When tricarbonyl(2,3-dimethylbutadiene)ruthenium adsorbed on β-Si3N4(0001) with mixed OH/NH termination (6.0 and 6.0 groups per nm², respectively) (supercell area of 1.50 nm²) is calculated with r2SCAN+rVV10 (remark: the slab has a lower form), the change in the cell's dipole moment on adsorption (positive if its positive end points outward) is 0.31 e Å, the zero-point correction to the adsorption energy is 0.02 eV and the harmonic entropy of adsorption (250 °C, 1 bar) is -198 J/(mol K).
When HfI4 adsorbed on bare W(110) (1.13 nm² cell) is calculated with r2SCAN+rVV10, the change in the cell's dipole moment on adsorption (positive if its positive end points outward) is 0.63 e Å, the change in work function on adsorption is -1.01 eV, the zero-point correction to the adsorption energy is 0.01 eV and the harmonic entropy of adsorption (250 °C, 1 bar) is -196 J/(mol K).
We ran r2SCAN+rVV10 on H2O adsorbed on a full inhibitor layer of bis(dimethylamino)dimethylsilane (bound by SiMe2(NMe2)2 + H* → SiC4H12N* + C2H7N; 2.1 per nm²) on a-SiO2 (4.1 OH/nm²) (supercell area of 1.45 nm²) (remark: one patch of a glass that a learned potential made; the slab has a lower form) and found that its change in the cell's dipole moment on adsorption (positive if its positive end points outward) is 0.16 e Å, its zero-point correction to the adsorption energy is 0.11 eV and its harmonic entropy of adsorption (250 °C, 1 bar) is -163 J/(mol K).
When SiHCl3 adsorbed on a-Al2O3 (7.2 OH/nm²) (supercell area of 1.11 nm²) is calculated with r2SCAN+rVV10 (remark: includes a surface proton's move; one patch of a glass that a learned potential made; the slab has a lower form), the change in the cell's dipole moment on adsorption (positive if its positive end points outward) is -0.37 e Å, the zero-point correction to the adsorption energy is 0.08 eV and the harmonic entropy of adsorption (250 °C, 1 bar) is -182 J/(mol K).